Ba3ScTa2O9 (P-3m1), neutral Ba_Ta center, simulation box of 30 atoms
functional: HSE06
electronic density of states near the Fermi level (within about 0.4 eV): 0.136 states/eV per atom

NiV2S4 (P-1)
functional: r²SCAN
electronic density of states near the Fermi level (within about 0.4 eV): 0.664 states/eV per atom